First-principles data

monoclinic HfO₂, (Mg_Hf–Lu_Hf) defect complex / HSE06 (remark: the host may rearrange around Lu_Hf–Mg_Hf(+2); the host may rearrange around Mg_Hf(+1)) / binding energy of the complex (positive = bound) for (Lu_Hf-Mg_Hf)²⁺ from Lu_Hf⁺ + Mg_Hf⁺: 0.57 eV
HgₓZn₁₋ₓTe (x = 0.743) (F-43m, #216), statistically disordered mixed crystal / HSE06 / theoretical band gap: 0.47 eV
zinc-blende AlAs, (Hᵢ–O_As) defect complex / r2SCAN / binding energy of the complex (positive = bound) for (O_As-Hᵢ)²⁺ from O_As⁺ + Hᵢ⁺: 0.06 eV / binding energy of the complex (positive = bound) for (O_As-Hᵢ)⁰ from O_As⁺ + Hᵢ⁻: 1.90 eV
triclinic K₂PbO₂ (P-1, #2), (010) surface plane, Pb-terminated, with K beneath / r2SCAN / azimuthally averaged tensile surface stress: 0.2 N/m
BaTeS3 (Pnma), Sb on Te's site / r²SCAN+rVV10 with HSE06 band edges / unpaired electron number in the q = +1 state: 0.00 / unpaired electron number in the q = 0 state: 1 / unpaired electron number in the q = -1 state: 0.00
PuI2 (P63mc) / r²SCAN+rVV10 / Pu–I nearest-neighbor distance: 3.16 Å
ScIr3Si7 (R-3c), (0001) surface, ending in Sc over 3 Si and, on the other side, ending in 3 Si over Ir3Si / r2SCAN / mean specific surface energy: 1.82 J/m2 / azimuthally averaged mean surface stress (tensile > 0): 0.9 N/m
LuTe3 (Cmcm), (010) surface, ending in 2 Te over Lu / r²SCAN+rVV10 / work function Φ: 4.91 eV
orthorhombic Y₂PdSi₃ (Fmmm, #69), (001) surface plane, terminated by a half layer of Y, with 2 Si beneath / r2SCAN / work function Φ: 2.93 eV
monoclinic ordered Ga₀.₂₅Al₀.₇₅N (Pm, #6), (010) surface plane, Al₂N₂-terminated, with GaAlN₂ beneath, from the bulk band edges / HSE06 / E_vac − E_VBM: 6.62 eV
ZrO2 (P21/c), Pt migration by the interstitial mechanism, monoclinic, charge +2 / r2SCAN / E_mig along [1 0 1]: 3.71 eV / migration barrier ΔE_m in all three dimensions (upper limit): 3.78 eV
orthorhombic PtSnTe (Pca2₁, #29), V_Sn defect, defect formation energy minimized over growth conditions / r²SCAN with HSE06 band edges / ΔE_f(q = 0) with the Fermi energy at the VBM: 2.81 eV / ΔE_f(q = -1) with the Fermi energy at the VBM: 2.91 eV / ΔE_f(q = -2) with the Fermi energy at the VBM: 3.40 eV
tetragonal HgP₂ (P4₃2₁2, #96), Ge_P defect, Wyckoff position 8b at (0.19, 0.71, 0.43) / DD-RSH-CAM (remark: further charges may be stable) / trap level E_t − E_v (0/−): 0.44 eV / trap depth E_c − E_t (0/−): 1.33 eV
cubic Y₂O₃, (V_O–V_O) defect complex / r2SCAN / trap level E_t − E_v (4+/3+): 1.69 eV / trap level E_t − E_v (3+/2+): 2.02 eV / trap level E_t − E_v (2+/+): 2.85 eV / trap level E_t − E_v (+/0): 3.87 eV / trap level E_t − E_v (0/−): 4.38 eV
Ba8ZrTi7O24 (I4mm), (100) surface, ending in ZrTi7O16 over Ba8O8, from the bulk band edges / r2SCAN / EA: 4.34 eV
CdₓZn₁₋ₓSe (x = 0.257) (F-43m, #216), statistically disordered mixed crystal / r²SCAN+rVV10 / mean nearest-neighbor Cd–Se bond distance: 2.62 Å / mean nearest-neighbor Zn–Se bond distance: 2.45 Å